Calculated properties

r2SCAN+rVV10 run on orthorhombic Y7Ga2Te2 (Imm2, orthorhombic) finished: crystallographic density Dx = 5.55 g cm⁻³, energy above the convex hull of competing phases = 2 meV per atom, cohesive energy = 4.68 eV per atom, N(EF) = 0.46 per eV per atom
r2SCAN+rVV10 with independent particles and HSE06's gap run on orthorhombic ordered GeTe0.25Se0.75 (Pmn21, orthorhombic) finished: variation of the optical absorption onset with polarisation = 0.06 eV, ion-clamped dielectric constant within the independent-particle approximation (IPA) = 28.35, photovoltaic efficiency limit for an absorber thickness of 500 nm = 27.1 %, optical absorption coefficient α at 589 nm = 97.09 per μm
r2SCAN run on tetragonal Hf2Zr2O (P4/mmm, tetragonal) finished: net magnetization = 0.0 μ_B/atom
r2SCAN run on orthorhombic Sr3AsP (Pnma, orthorhombic), temperature: 300 finished: κL,c(300 K) from DFT (r2SCAN) + phonon BTE = 1.12 W/mK
r2SCAN run on Sr2ScF7 (P21/c) finished: V/N = 14 Å^3/atom
r2SCAN run on trigonal CaPbTeO6 (P312, trigonal) finished: aa component of the lattice thermal conductivity tensor at room temperature (BTE with r2SCAN force constants) = 6.53 W/mK, b-axis κl at room temperature obtained by solving the BTE with the r²SCAN functional = 6.53 W/mK, κL,c(300 K) from DFT (r2SCAN) + phonon BTE = 3.53 W/mK, phonon mean free path at 50% cumulative lattice thermal conductivity at room temperature (BTE, r2SCAN) = 37.0 nm, directionally averaged lattice thermal conductivity κl at room temperature for a monoisotopic composition (Peierls–Boltzmann equation, r2SCAN) = 5.58 W/mK, four-phonon contribution to the total scattering rate of heat-carrying phonons at room temperature (BTE, r2SCAN) = 4.0 %
AMSET without the carriers' screening of phonons (r2SCAN's bands fitted to HSE06's, with spin-orbit coupling) run on rhombohedral ScNbNi2Ge2 (R3m, rhombohedral) finished: hole mobility at 600 K (AMSET) = 28 cm²/Vs, AMSET power factor S²σ at optimal hole doping at 600 K = 54.0 μW/(cm K²), S (AMSET, p = 10¹⁹ cm⁻³, T = 600 K) = 513 uV/K, figure of merit zT at 600 K and optimal hole doping, using an assumed value of κl = 1.58, second-best-axis μp at 600 K computed with AMSET = 41 cm²/Vs, polar optical phonon scattering rate of holes in the pure crystal at 600 K = 40.5 per ps
r2SCAN+rVV10 run on La3SCl3 (I4132) finished: net magnetization = 0.0 μ_B/atom
r2SCAN run on orthorhombic Ca3CdO4 (Cmmm, orthorhombic) finished: theoretical lowest direct bandgap = 3.52 eV
r2SCAN run on Sr2Pd2Cd (Immm) finished: V/N = 25 Å^3/atom
r2SCAN run on tetragonal ordered Mg0.2Cd0.8S (I-4, tetragonal) finished: aa component of the lattice thermal conductivity tensor at room temperature (BTE with r2SCAN force constants) = 8.31 W/mK, b-axis κl at room temperature obtained by solving the BTE with the r²SCAN functional = 8.31 W/mK, κL,c(300 K) from DFT (r2SCAN) + phonon BTE = 6.84 W/mK, phonon mean free path at 50% cumulative lattice thermal conductivity at room temperature (BTE, r2SCAN) = 228.2 nm, directionally averaged lattice thermal conductivity κl at room temperature for a monoisotopic composition (Peierls–Boltzmann equation, r2SCAN) = 7.99 W/mK, four-phonon contribution to the total scattering rate of heat-carrying phonons at room temperature (BTE, r2SCAN) = 19.0 %
r2SCAN run on tetragonal Mg3TaIr4 (P4/mmm, tetragonal) finished: current spin polarization (I_maj − I_min)/(I_maj + I_min) = 0.00 %, minimum directional plasma frequency = 4.84 eV, intraband plasma frequency maximised over crystal directions = 5.85 eV, ρλ = 16.0 10⁻¹⁶ Ω m², (ρλ)_min (best transport axis) = 12.5 10⁻¹⁶ Ω m², worst-axis ρλ product = 18.7 10⁻¹⁶ Ω m²